Y2PtCu in Amm2 by r2SCAN+SOC => atomic volume 22 Å³/atom
LaYGaIn in F-43m by HSE12 => atomic volume 27 Å³/atom